Simulation summary

HfZrNi₄Cu₆ (#71); PET-OMat-S (machine-learned potential); volume per atom: 13 Å^3/atom
BaCa₂SiO₅ (#111); r2SCAN+D4; calculated bandgap: 3.0 eV